First-principles data

Task: estimate the r2SCAN+D3(BJ)-ATM+SOC result for Sr2Cu2ScAlN2 [No. 74] (remark: doubtful: it includes the strain energy of another functional's geometry).
Answer: energy relative to the composition-weighted average of SrCuAlN and SrCuScN in their P4/nmm forms -0.287 meV per atom